With r²SCAN, we obtain for MoCuSi2 (C2/c, monoclinic) a magnetic moment per atom of 0.00 Bohr magnetons per atom.

Calculations on DyMo4Fe8 (I4/mmm) with r²SCAN yield a formation enthalpy of 0.06 eV atom⁻¹.

With r²SCAN, we obtain for Ca2Cu5N3 (P4/mmm, tetragonal) a magnetic moment per atom of 0.00 Bohr magnetons per atom.

With PBEsol+DMFT at 600 K with a fixed double counting, we obtain for ZrCo4Cd (F-43m, cubic) (double counting: fixed, bands: pbesol, kelvin: 600) a minimum of the magnetic-ion character at the VBM and at the CBM (DMFT, 0 if gapless or if the gap is set by a wide band) of 0.00 %.

With r²SCAN, we obtain for the (111) facet of Sr2Os2O7 (Fd-3m, cubic) (remark: may be polar) a γ_surf of 1.12 J/m2.

Calculations on Cs2KFeF6 (Fm-3m, cubic) with r²SCAN+U yield a bulk modulus B of 40 GPa.

Calculations on CuAgC (P2/m, monoclinic) with r²SCAN yield a magnetic moment per atom of 0.00 Bohr magnetons per atom.

Calculations on CaZrSe3 (P2/m, monoclinic) with r²SCAN yield a magnetic moment per atom of 0.00 Bohr magnetons per atom.

Calculations on CaAs2O6 (P-31m, trigonal) with r²SCAN yield a modulus of rigidity of 73 GPa and a modulus of elasticity in tension of 185 GPa.

With r²SCAN, we obtain for WSi2 (Pnma) a magnetic moment per atom of 0.00 Bohr magnetons per atom.

Calculations on Ga2SnO3 (P21) with r²SCAN+rVV10 yield a magnetic moment per atom of 0.00 Bohr magnetons per atom.

Calculations on o-P2O5 with a fit to the RPA's screening (on r²SCAN's bands) yield a range-separation parameter μ of 1.41 Å⁻¹.

With r²SCAN+rVV10, we obtain for Cu2SeO6 (P-1) a ρ_calc of 4.47 g/cm^3 and a cohesive energy E_c of 3.74 eV atom⁻¹.

Calculations on Rh2MnAl (Fm-3m) with r²SCAN yield a magnetic moment per atom of 0.00 Bohr magnetons per atom.

With PBEsol+DMFT at 600 K, paramagnetic, we obtain for ZnCrO3 (P-1, triclinic) (double counting: following, kelvin: 600) a calculated energy gap of the paramagnetic state from dynamical mean-field theory of 0.0 eV, a m*/m_DFT from DMFT of 4.30, a linear specific-heat coefficient γ (DMFT, per f.u.) of 52.1 mJ/(mol K²), a largest long-time local moment (z component, paramagnetic DMFT) of 2.00 Bohr magnetons and a largest single-axis instantaneous local moment from dynamical mean-field theory of 2.34 Bohr magnetons.

Calculations on Ca3WInAs5 (P6_3/m, hexagonal) with r²SCAN yield a formation enthalpy of -0.61 eV atom⁻¹.